DFT results

the tetragonal antiperovskite Cr3NAs(100) surface (5.3 Å film) was studied in SevenNet-0 (machine-learned potential), where its surface energy equals 1.4 J/m².
Within MS-B86bl, the (101) surface of Hf2Nb2Zn [I4/mmm] (9.8 Å film) (remark: doubtful: it includes the strain energy of another functional's geometry) is found to have a surface energy of 2.3 J/m².
Within PBEsol, the ZnSr2GeN(010) surface [P21/m] (7.5 Å film) is found to have a surface energy of 1.0 J/m².
Within r²SCAN, the (11-20) surface of ScS [P63/mmc] (3.6 Å film) is found to have a surface energy of 0.9 J/m².
Within LDA, the (101) surface of YHf2Rh3 [P4/mmm] (9.2 Å film) (remark: doubtful: it includes the strain energy of another functional's geometry) is found to have a surface energy of 2.2 J/m².
The (010) surface of InGa2N2As [Imm2] (7.3 Å film) was studied in MACE-MPA-0 (machine-learned potential), where its surface energy equals 0.5 J/m².
the V2ScB6(10-10) surface [P6/mmm] (13.6 Å film) was studied in r²SCAN, where its surface energy equals 4.0 J/m².
The (110) surface of Ba2HgAsBi [Cmc21] (9.2 Å film) was studied in SevenNet-l3i5+D3(BJ) (machine-learned potential), where its surface energy equals 0.5 J/m².